Computed values

According to harmonic transition-state theory on RPBE//rev-vdW-DF2, CH2CO* → CH2* + CO* on Rh(100) has a lg(k_fwd/s⁻¹) at 200 °C of 10.3, a lg(k_fwd/s⁻¹) at 300 °C of 11.0, a lg(k_fwd/s⁻¹) at 400 °C of 11.5, a log10 k_b (s⁻¹ per site, unit coverages) at 300 °C of 3.5 and a log10 of the reactive uptake coefficient per gas-surface collision at T = 300 °C of 0.0.

According to harmonic transition-state theory on optB88-vdW//rev-vdW-DF2, the reaction MoH2Cp2* → MoH2(cyclo[CCHCHCHCH])(Cp)* + H* on Mo(110) precovered with 10.3 CO per nm² (1.75 nm² cell) (remark: the same calculation in rev-vdW-DF2 missed its lab check on clean surfaces' barriers; an adsorbate's ring lies on the surface, and has nearly left its metal; an adsorbed state may be short-lived; the barrier may be far too high, as the path may not begin at the reactant's lowest pose; may be too fast, as any rise to the separated fragments isn't counted) has a lg(k_fwd/s⁻¹) at 200 °C of 3.4, a lg(k_fwd/s⁻¹) at 300 °C of 5.3 and a lg(k_fwd/s⁻¹) at 400 °C of 6.5.

According to harmonic transition-state theory on optB88-vdW//rev-vdW-DF2, the formation of OOH* and H* from H2O2* on the Ir(111) slab with Cp preadsorbed at a surface density of 1.9 nm⁻² (1.61 nm² cell) (remark: the same calculation in rev-vdW-DF2 missed its lab check on clean surfaces' barriers; the layer has a lower arrangement that the search missed) has a lg(k_fwd/s⁻¹) at 200 °C of 9.8, a lg(k_fwd/s⁻¹) at 300 °C of 10.2 and a lg(k_fwd/s⁻¹) at 400 °C of 10.6.

According to harmonic transition-state theory on RPBE//rev-vdW-DF2, the reaction Al(C2H5)3* → Al(C2H5)2* + C2H5* on Al-terminated RuAl(100) precovered with 2.5 Me-amd per nm² (1.61 nm² cell, Me-amd: N,N'-dimethylacetamidinate) (remark: the layer rearranges into a higher form than its reference, and a lower one may exist; may be too fast, as any rise to the separated fragments isn't counted; the reactant is unbound in this method, so this means little) has a lg(k_fwd/s⁻¹) at 200 °C of 3.4, a lg(k_fwd/s⁻¹) at 300 °C of 5.1 and a lg(k_fwd/s⁻¹) at 400 °C of 6.3.

According to harmonic transition-state theory on r2SCAN+rVV10//rev-vdW-DF2, CH3OH(a) → CH3O(a) + H(a) on the Ru(0001) surface with a preadsorbed oxygen density of 5.9 atoms/nm² (1.02 nm² cell) (remark: the same calculation in rev-vdW-DF2 missed its lab check on clean surfaces' barriers) has a lg(k_fwd/s⁻¹) at 200 °C of 3.3, a lg(k_fwd/s⁻¹) at 300 °C of 5.0, a lg(k_fwd/s⁻¹) at 400 °C of 6.2 and a log10 k_b (s⁻¹ per site, unit coverages) at 300 °C of 5.3.